Formula; Space group; Case; Functional; Remark; Binding energy to the dislocation in charge state +1 (positive = attractive) [eV]
GaAs; F-43m; interstitial Cu at the perfect screw dislocation, Burgers vector 1/2⟨110⟩, line along ⟨110⟩, core structure: glide set, reconstructed with a double period, one defect per 16.0 Å of line; r2SCAN; "this method missed its lab check in Si; the core shifts or is rebuilt, so it depends on the defects' spacing"; 0.96